Calculated properties

HSE06-D3(BJ)//r2SCAN+rVV10 run on (101) face of α-cristobalite (SiO2) bearing 4.9 single silanol groups per square nanometer, reaction O-H* + MoCl5 → O-MoCl4* + HCl at a full inhibitor layer of (dimethylamino)trimethylsilane (bound by SiMe3(NMe2) + H* → SiC3H9* + C2H7N; 2.5 per nm²), less one molecule per cell,, 1.63 nm² of surface per supercell (remark: not checked against measurements; an unconfirmed saddle) finished: ΔE‡ relative to the separated reactants = -0.27 eV, activation barrier from the adsorbed state = 0.64 eV, change in transition-state energy on inhibition, inhibited minus uninhibited, most favourable site on each surface = 0.80 eV
optB88-vdW//r2SCAN+rVV10 run on clean Cu(100), reaction Ru(tmm)(CO)3 → Ru(tmm)(CO)2* + CO* (Ru(tmm)(CO)3 = tricarbonyl(trimethylenemethane)ruthenium) at a full inhibitor layer of (dimethylamino)trimethylsilane (bound by SiMe3(NMe2) → SiC5H14N* + ½ H2; 2.0 per nm²), less one molecule per cell,, 1.01 nm² of surface per supercell (remark: not checked against measurements) finished: ΔE‡ relative to the separated reactants = -0.61 eV, activation barrier from the adsorbed state = 0.24 eV, change in transition-state energy on inhibition, inhibited minus uninhibited, most favourable site on each surface = -0.14 eV, reaction energy with the products still adsorbed, referenced to the separated reactants = -1.39 eV
transition-state theory on r2SCAN+rVV10 run on amorphous HfO2 with 6.7 F per nm², reaction [C4H9S]* + MoO2Cl2 → Cl* + [C4H9S]MoO2Cl at a full inhibitor layer of butanethiol (bound by BuSH + F* → C4H9S* + HF; 4.2 per nm²), less one molecule per cell,, 1.19 nm² cell, gas at 10 Pa (remark: not checked against measurements; one patch of a glass that a learned potential made; other bonds change too; the slab has a lower form; with estimated vibrations) finished: Ea for desorption of the gaseous product (Arrhenius, 400 °C) = 1.08 eV, log10 A (s⁻¹) for desorption of the gaseous product at 400 °C = 19.5, log10 of the desorption rate constant of the gaseous product in s⁻¹ at 400 °C = 11.5
rev-vdW-DF2//r2SCAN+rVV10 run on clean Ru(0001), tricarbonyl(trimethylenemethane)ruthenium adsorbed on a full inhibitor layer of butanoic acid (bound by nPrCOOH → C4H7O2* + ½ H2; 6.3 per nm²), 1.57 nm² of surface per supercell (remark: not checked against measurements) finished: molecular ΔE_ads (negative for binding) = -0.29 eV
transition-state theory on r2SCAN+rVV10 run on clean (100)-oriented TiN surface, tricarbonyl(trimethylenemethane)ruthenium adsorbed on a full inhibitor layer of 1,2-ethanedithiol (bound by ethanedithiol → C2H5S2* + ½ H2; 3.4 per nm²), less one molecule per cell,, at a gas pressure of 10 Pa, in a 1.78 nm² simulation cell (remark: not checked against measurements; the reference layer relaxed to a lower form; with estimated vibrations) finished: log10(equilibrium coverage) of the molecularly adsorbed species at 250 °C, as a fraction of sites and with reactions neglected = -6.4
transition-state theory on rev-vdW-DF2//r2SCAN+rVV10 run on bare W(110), reaction C3H7O* → C3H6O + H* at a full inhibitor layer of isopropanol (bound by iPrOH → C3H7O* + ½ H2; 4.0 per nm²), 1.48 nm² cell (remark: r2SCAN+rVV10 missed its lab check on layers' densities and losses; with estimated vibrations) finished: log10(kf/s⁻¹) at 250 °C = 4.5
transition-state theory on r2SCAN+rVV10 run on Mo(110) surface covered by half a monolayer of oxygen on triply coordinated sites in a (2×1) pattern, reaction Hf(NEtMe)4 → Hf(NEtMe)3* + NEtMe* (Hf(NEtMe)4 = tetrakis(ethylmethylamido)hafnium), at a gas pressure of 10 Pa, in a 1.12 nm² simulation cell (remark: this method missed its lab check on sticking probabilities; a lower path may exist; crowded by its periodic images; the product can fall back, so it assumes a further step that takes 1 s) finished: base-10 logarithm of the per-site net rate in s⁻¹ at 150 °C, assuming no competing reactions = -1.1, base-10 logarithm of the per-site net rate in s⁻¹ at 250 °C, assuming no competing reactions = -1.1, base-10 logarithm of the per-site net rate in s⁻¹ at 350 °C, assuming no competing reactions = -1.0, base-10 logarithm of the per-site net rate in s⁻¹ at 450 °C, assuming no competing reactions = -1.7